formula  space group  system  method  remark  calculated direct gap Eg,dir [eV]
Sc2Se2Te  Immm, orthorhombic  ε_biax = +1% in the (001) plane, all other strains zero  r2SCAN0  -  3.048
Li2Ba2BiSb  Imma, orthorhombic  +2% equibiaxial strain in (001)  evGW@r2SCAN  -  0.988
γ-YPS  -  -  DD-r2SCANH  -  8.338
CdZrN2  I41/amd, tetragonal  -  mBEEF  -  1.880
Ag3LaGa2O6  C2/m, monoclinic  +1% uniaxial deformation along [100]  r2SCANh+SOC  -  2.115
NbI5  P-1  at 8 GPa  GLLB-SC  -  0.525
MgSn2P2  Cmc21  -  r2SCAN-L  doubtful: the gap is so narrow that the bands may be crossed or inverted  0.490
CaN6  P21/m, monoclinic  -  HSE  -  4.724